Simulation summary

[DFT-r2SCAN] TiReSi [#189], +3% axial strain in the [0001] direction (remark: without LO-TO splitting): highest optical phonon frequency at Γ = 475 cm-1